Simulation summary

(11-20)-oriented trigonal AlGa2P3 surface (#156), 5.7-Å-thick slab / WC / electron affinity 5.04 eV
monoclinic W3S5Te (#8), ultrathin sheet, layer count 2 / LDA (remark: doubtful) / electron affinity 3.40 eV
Zr2Hf2Se3S5, ultrathin sheet / PBEsol / electron affinity 5.26 eV
rhombohedral Ga2TeSe (#160), ultrathin sheet, layer count 2 / HSE06 (remark: doubtful) / electron affinity 3.53 eV
(001)-oriented monoclinic GeSnO4 surface (#14), 7.7-Å-thick slab / PBE / electron affinity 5.98 eV
K2CdZnBi2 (P-6m2), (11-20) surface, 4.8 Å film / r2SCAN / electron affinity 2.41 eV
In8Se4Te3S, ultrathin sheet / PBE (remark: doubtful) / electron affinity 4.30 eV
(110)-oriented orthorhombic Cd3SeS2 surface (#36), 6.3-Å-thick slab / HSE06@PBE / electron affinity 3.85 eV
(11-20)-oriented β-disodium disulfide surface, 4.5-Å-thick slab / PBEsol / electron affinity 1.99 eV
(100)-oriented tetragonal ZnMg3O4 surface (#139), 10.7-Å-thick slab / HSE06@PBE / electron affinity 2.19 eV
(100)-oriented orthorhombic Ga3PSb2 surface (#44), 6.2-Å-thick slab / r2SCAN / electron affinity 4.71 eV
(11-20)-oriented rhombohedral lithium gallium diselenide surface (#160), 12.2-Å-thick slab / PBE / electron affinity 4.63 eV